{"compound": "SnPb4S3Se2", "space_group": "I4mm", "method": "TASK", "hole effective mass (harmonic mean over directions) [mₑ]": 0.188}
{"compound": "ordered K0.5Rb1.5Se0.5Te0.5", "space_group": "R3m", "method": "DFT-PBEsol", "remark": "doubtful", "hole effective mass (harmonic mean over directions) [mₑ]": 2.413}
{"compound": "lithium calcium phosphide LiCaP", "space_group": "P6_3/mmc", "method": "DFT-r2SCAN", "hole effective mass (harmonic mean over directions) [mₑ]": 0.301}
{"compound": "Ca2SiTe4", "space_group": "I-42m", "method": "DFT-r2SCAN", "hole effective mass (harmonic mean over directions) [mₑ]": 1.383}
{"compound": "Zn2InPN4", "space_group": "Pmn21", "method": "r2SCAN+D4", "remark": "doubtful", "hole effective mass (harmonic mean over directions) [mₑ]": 0.988}
{"compound": "Pb5CdSe3Te3", "space_group": "P3m1", "method": "DFT (LDA)", "hole effective mass (harmonic mean over directions) [mₑ]": 0.190}
{"compound": "GaSbSe4", "space_group": "P-42c", "method": "r2SCAN+D3(BJ)", "hole effective mass (harmonic mean over directions) [mₑ]": 0.582}
{"compound": "ordered Sr3As0.5P1.5", "space_group": "Cm", "method": "DFT-PBEsol", "hole effective mass (harmonic mean over directions) [mₑ]": 0.327, "arithmetic mean of the Voigt and Reuss shear moduli [GPa]": 18.17, "E_Hill [GPa]": 46.98, "max. Γ phonon freq. (computed cell) [cm-1]": 236.3, "energy of mixing ΔE_mix (reference states: Sr3P2 and Sr3As2, both in space group P-3m1) [meV per atom]": 2.050, "Poisson's ratio (Voigt–Reuss–Hill average)": 0.293}
{"compound": "ordered KNa0.5Li0.5S", "space_group": "P-4m2", "method": "DFT-PBEsol", "remark": "doubtful", "hole effective mass (harmonic mean over directions) [mₑ]": 1.313}
{"compound": "lutetium indium selenide LuInSe2", "space_group": "Cm", "method": "DFT-r2SCAN", "hole effective mass (harmonic mean over directions) [mₑ]": 0.239}
{"compound": "magnesium silver telluride MgAg2Te2", "space_group": "P-3m1", "method": "AM05", "hole effective mass (harmonic mean over directions) [mₑ]": 0.472}
{"compound": "TiAg3LiSeS3", "space_group": "R3m", "method": "PBEsol+U", "hole effective mass (harmonic mean over directions) [mₑ]": 0.619, "arithmetic mean of the Voigt and Reuss shear moduli [GPa]": 12.85, "E_Hill [GPa]": 34.37, "max. Γ phonon freq. (computed cell) [cm-1]": 356.4, "Poisson's ratio (Voigt–Reuss–Hill average)": 0.338, "polycrystalline P-wave velocity [km s⁻¹]": 3.428}
{"compound": "ordered Al0.5Ga0.5VO4", "space_group": "C2/m", "method": "PBEsol+U", "hole effective mass (harmonic mean over directions) [mₑ]": 1.813, "energy of mixing ΔE_mix (reference states: GaVO4 and AlVO4, both in space group Cmcm) [meV per atom]": -0.612}
{"compound": "strontium gallium aluminum telluride SrGaAlTe4", "space_group": "P4/nbm", "method": "PBEsol+D3", "hole effective mass (harmonic mean over directions) [mₑ]": 0.222}
{"compound": "silver sodium tin iodide AgNaSn2I6", "space_group": "R3", "method": "DFT-PBEsol", "hole effective mass (harmonic mean over directions) [mₑ]": 0.356, "arithmetic mean of the Voigt and Reuss shear moduli [GPa]": 5.61, "E_Hill [GPa]": 15.44, "elastic tensor component C11 [GPa]": 25.11, "elastic tensor component C12 [GPa]": 15.68}
{"compound": "lanthanum yttrium oxide La3YO8", "space_group": "Cm", "method": "vdW-DF-cx", "hole effective mass (harmonic mean over directions) [mₑ]": 1.471}
{"compound": "AgGeNS", "space_group": "C2/c", "method": "HLE17", "remark": "doubtful", "hole effective mass (harmonic mean over directions) [mₑ]": 2.899}
{"compound": "TeAsCl", "space_group": "P3m1", "method": "DFT (LDA)", "hole effective mass (harmonic mean over directions) [mₑ]": 0.739, "arithmetic mean of the Voigt and Reuss shear moduli [GPa]": 21.86, "E_Hill [GPa]": 54.67, "elastic tensor component C11 [GPa]": 89.11, "elastic tensor component C12 [GPa]": 22.60}
{"compound": "yttrium scandium silver sulfide YScAg2S4", "space_group": "Cmm2", "method": "DFT (LDA)", "hole effective mass (harmonic mean over directions) [mₑ]": 0.554, "max. Γ phonon freq. (computed cell) [cm-1]": 330.2}
{"compound": "B5P2AsBiSb", "space_group": "P1", "method": "DFT-r2SCAN", "hole effective mass (harmonic mean over directions) [mₑ]": 0.288, "max. Γ phonon freq. (computed cell) [cm-1]": 734.7, "energy of mixing ΔE_mix (reference states: B5P2AsSb2 and B5P2AsBi2, both in space group C2) [meV per atom]": 0.781}
{"compound": "As2S2Te", "space_group": "R3m", "method": "optB86b-vdW", "hole effective mass (harmonic mean over directions) [mₑ]": 0.430}
{"compound": "Li3TaS3Te", "space_group": "R3m", "method": "DFT-PBEsol", "hole effective mass (harmonic mean over directions) [mₑ]": 1.718, "arithmetic mean of the Voigt and Reuss shear moduli [GPa]": 5.99, "E_Hill [GPa]": 15.18, "elastic tensor component C11 [GPa]": 19.73, "elastic tensor component C12 [GPa]": 5.52}
{"compound": "Sc2ZnO4 spinel", "method": "DFT-r2SCAN", "hole effective mass (harmonic mean over directions) [mₑ]": 1.004}
{"compound": "In2CH2", "space_group": "P-3m1", "method": "DFT-HSE06", "remark": "doubtful", "hole effective mass (harmonic mean over directions) [mₑ]": 0.295}